First-principles data

DD-PBE0 on r2SCAN geometries gives amorphous TiO2 with one added Ge atom (charge +4, mean over cells) (remark: not checked against measurements; a learned potential made the glass; a lower path may be missing) a ΔE‡ for 10 Å migration from the lowest-energy site of 2.85 eV.
PBEsol on r2SCAN geometries gives amorphous La2O3 with one added Al atom (charge +3, mean over cells) (remark: not checked against measurements; a learned potential made the glass; may be too low, as a lower state was found; the glass settles at the lowest site, which raises the barrier; a lower path may be missing; a saddle is unconfirmed) a ΔE‡ for 10 Å migration from the lowest-energy site of 4.10 eV.
r2SCAN+rVV10 on r2SCAN geometries gives an extra Mo atom in amorphous Zn2SiO4 (charge 0, mean over cells) (remark: not checked against measurements; a learned potential made the glass; charge or spin leaves the guest in some cells; a saddle is unconfirmed; a lower path may be missing) a ΔE‡ for 10 Å migration from the lowest-energy site of 2.94 eV.
DD-PBE0 on r2SCAN geometries gives amorphous SiO2 with one added W atom (charge 0, mean over cells) (remark: not checked against measurements; a learned potential made the glass; an electronic state is unsure; a lower path may be missing) a ΔE‡ for 10 Å migration from the lowest-energy site of 3.07 eV.
HSE06 on r2SCAN geometries gives an additional Ni atom in F-doped silica glass (SiOF) with 7% F (charge 0, mean over cells) (remark: not checked against measurements; the glass is a bond-switching model; an electronic state is unsure) a ΔE‡ for 10 Å migration from the lowest-energy site of 1.12 eV.
r2SCAN+rVV10 on r2SCAN geometries gives amorphous SrTiO3 with one added La atom (charge +3, mean over cells) (remark: not checked against measurements; a learned potential made the glass; a lower path may be missing) a ΔE‡ for 10 Å migration from the lowest-energy site of 4.51 eV.
PBEsol on r2SCAN geometries gives amorphous LaAlO3 with one added Ni atom (charge +2, mean over cells) (remark: not checked against measurements; a learned potential made the glass; a lower path may be missing) a ΔE‡ for 10 Å migration from the lowest-energy site of 2.40 eV.
PBEsol on r2SCAN geometries predicts that an extra Rh atom in amorphous In2O3 (charge +3, mean over cells) (remark: not checked against measurements; a learned potential made the glass; charge or spin leaves the guest in some cells; a lower path may be missing) has a ΔE‡ for 10 Å migration from the lowest-energy site of 3.72 eV.
HSE06 on r2SCAN geometries predicts that yttrium interstitial in amorphous hydrogenated silicon, 10 at.% hydrogen (charge +1, mean over cells) (remark: not checked against measurements; a learned potential made the glass; a saddle is unconfirmed; the glass settles at the lowest site, which raises the barrier) has a ΔE‡ for 10 Å migration from the lowest-energy site of 2.22 eV.
PBEsol on r2SCAN geometries gives amorphous Al2O3 with one added Ti atom (charge +3, mean over cells) (remark: not checked against measurements; a learned potential made the glass; a lower path may be missing) a ΔE‡ for 10 Å migration from the lowest-energy site of 3.98 eV.
PBEsol on r2SCAN geometries predicts that an extra Co atom in amorphous SrTiO3 (charge 0, mean over cells) (remark: not checked against measurements; a learned potential made the glass; charge or spin leaves the guest in some cells; an electronic state is unsure) has a ΔE‡ for 10 Å migration from the lowest-energy site of 2.14 eV.
r2SCAN+rVV10 on r2SCAN geometries predicts that amorphous SnO2 with one added Rh atom (charge +3, mean over cells) (remark: not checked against measurements; a learned potential made the glass; charge or spin leaves the guest in some cells) has a ΔE‡ for 10 Å migration from the lowest-energy site of 4.27 eV.